Calculated properties

Q: What does PBEsol on rescaled r2SCAN geometries give for a suspended (10-10)-oriented film, 0.8 nm in thickness, of Pd2Al3 (P-3m1) (7 atomic layers thick, Al-terminated top and bottom, current in the [0001] direction at 300 K) (remark: not checked against measurements)?
A: The conductance per unit width in the ballistic limit (Fermi energy shifted by -0.2 eV) is 3.36 G₀/nm, the conductance per unit width in the ballistic limit (Fermi energy shifted by -0.1 eV) is 3.37 G₀/nm, the conductance per unit width in the ballistic limit (Fermi energy shifted by +0.1 eV) is 3.14 G₀/nm and the conductance per unit width in the ballistic limit (Fermi energy shifted by +0.2 eV) is 3.40 G₀/nm.